DFT results

We ran r²SCAN+rVV10 on amorphous 71ZrO2–17.4Al2O3–6.5Y2O3–5.2La2O3 (mol%) (remark: a learned potential made the glass) and found that its mass density is 5.089 g cm⁻³, its elastic modulus is 141 GPa, its average coordination number of the cations is 6.10, its mean bond distance is 2.124 Å and its formation energy is -3.59 eV/atom.
We ran r²SCAN+rVV10 on amorphous In10Se90 (remark: a learned potential made the glass) and found that its mass density is 4.566 g cm⁻³, its elastic modulus is 16.8 GPa, its mean bond distance is 2.473 Å and its formation energy is -0.0556 eV/atom.